First-principles data

Crystal, Symmetry, Method, Remark, Result
Ba3RuO6, No. 12, r²SCAN, -, maximum spin moment within an atomic sphere 1.07 μ_B
gamma-triphosphorus pentanitride, -, r²SCAN shifted to the HSE06 gap, -, refractive index along the a axis at 589 nm 2.26; index of refraction along b at a wavelength of 589 nm 2.16; refractive index for 589 nm light polarised parallel to the c-axis 2.14
TlMnF4, C2/c, r²SCAN+U, -, net magnetization 0.51 T
Sc6RhAl5, No. 65, r²SCAN, -, mean Bader basin volume V_Bader of Sc 12.0 Å³; mean Bader basin volume V_Bader of Rh 28.3 Å³; mean Bader basin volume V_Bader of Al 25.0 Å³
MgFeRhO4, No. 91, r²SCAN+U, -, Vzz at the Rh nucleus 1.22 ×10²¹ V/m²; EFG asymmetry parameter η at the Rh site 0.86
SrPdCuSbAs, No. 129, r²SCAN, -, ε′(633 nm) -3.2; imaginary part of the dielectric constant at a wavelength of 633 nm 5.9
Ti5Ga2As, Amm2, r²SCAN, "metallic, and in good metals electrons carry most of the heat", bulk/shear modulus ratio 1.57; longitudinal sound velocity vL 6.52 km s⁻¹; transverse sound velocity 3.83 km s⁻¹; Debye-averaged speed of sound 4.24 km s⁻¹; Debye temperature 500 K; theoretical minimum κL 1.2 W/m-K
K3TlNp2Te6, C2/m, r²SCAN+rVV10, -, atomic volume 37 Å3/atom
MnHfF6, No. 225, r²SCAN+U, -, atomic volume 17 Å3/atom
LaIrPtGa5, No. 44, r²SCAN, -, minimum iridium–gallium bond distance d_min 2.37 Å; minimum platinum–gallium bond distance d_min 2.39 Å; minimum lanthanum–platinum bond distance d_min 3.31 Å
BaZnAlSi2, No. 119, r²SCAN, -, 3p orbital population per Si atom (occupied states) 3.5; Si 3p-band center vs. EF (occupied states) -3.56 eV
cerium zirconate, No. 227, r²SCAN+U, -, magnetic moment per atom 0.2 Bohr magnetons per atom
MgCrRh4Ga2, No. 123, r²SCAN, "metallic, and in good metals electrons carry most of the heat", bulk/shear modulus ratio 1.97; longitudinal sound velocity vL 5.79 km s⁻¹; transverse sound velocity 3.19 km s⁻¹; Debye-averaged speed of sound 3.55 km s⁻¹; Debye temperature 442 K; theoretical minimum κL 1.2 W/m-K
K2NaCdBr5, No. 36, r²SCAN+rVV10 shifted to the HSE06 gap, -, refractive index along the a axis at 589 nm 1.79; index of refraction along b at a wavelength of 589 nm 1.81; refractive index for 589 nm light polarised parallel to the c-axis 1.82
Mg2PtZn, No. 59, r²SCAN, -, abs(CQ) for Zn 6.34 MHz; highest NQR transition frequency for Zn 1.86 MHz
Li2TaO3, No. 70, r²SCAN, -, "hole effective mass along a 1.8 m_0; m*h,∥c 1.8 m_0; m*h,b 6.5 m_0"